Calculated properties

Compound; Symmetry; Theory; Result
Na3Y3IrO8; R-3m; r2SCAN shifted to the HSE06 gap; "refractive index at 589 nm (across c) 2.04; refractive index at 589 nm (along c) 1.82"
K3La2InS6; C2/m; r2SCAN+rVV10 shifted to the HSE06 gap; "refractive index at 589 nm (perpendicular to the ab plane) 2.21; refractive index at 589 nm (along b) 2.39; refractive index at 589 nm (along a) 2.39"